DFT results

Formula & Space group & Case & Method & Remark & Result \\
\hline
tantalum & P4$_2$/mnm & He interstitial, most stable site, He next to 4 Ta, He taken from He gas & r2SCAN & not checked against measurements & energy of solution ΔE$_{sol}$ (ZPE not included) 3.15 eV; heat of solution with zero-point correction 3.24 eV \\
clean m-ZrO$_2$(-111) & - & surface Zr atom (bonded to 5 O, and to Cl of the adsorbate; 1.0 Å below the adsorbate-free surface's top heavy atom; one of 2 alike) beside the adsorbed product of the step SiCl3* → SiCl2* + Cl* (earlier: Si2Cl6 dissociates at its bond to SiCl3; SiCl3 = trichlorosilyl), coverage 0.75 per nm² & PBEsol ΔSCF on r2SCAN+rVV10 geometries & its lab check passed, but had no case like this; the product may have lower forms; less sure for a transition metal in a compound & XPS chemical shift of Zr 3d5/2 from the substrate component 0.22 eV \\